With HSE06, we obtain for an N atom (bonded to 1 H at 1.01 Å, 1 Al at 1.91 Å and 2 Ga at 1.97 Å; bonded to the added H; 1.3 Å into the Al0.25Ga0.75N from the interface at the N face (000-1) of GaN) at interstitial H (charge +1; 2.3 Å into the Al0.25Ga0.75N from the interface at the N face (000-1) of GaN) in a stack of fully strained Al0.25Ga0.75N on (0001) GaN (remark: one small model of the interface; the alloy is an ordered stand-in) an intrinsic-atomic-orbital (IAO) charge of N (ground state) of -0.84 e.